DFT results

Q: What does PBEsol ΔSCF on r2SCAN+rVV10 geometries give for a surface Hf atom (bonded to 3 O and 4 F, and to S of the adsorbate; 2.1 Å below the adsorbate-free surface's top heavy atom) beside intact adsorbed BuSH on monoclinic HfO2(-111) fluorinated to 18.3 F atoms/nm² (areal coverage of 0.76 per square nanometer) (remark: its lab check passed, but had no case like this; the surface is metastable, as it has a lower form; a bond of the surface opens; less sure, as electrons probably drifted into a level that the hole pulls down; less sure for a transition metal in a compound)?
A: The core-level Hf 4f7/2 binding-energy shift (relative to the substrate's own line) is 0.79 eV.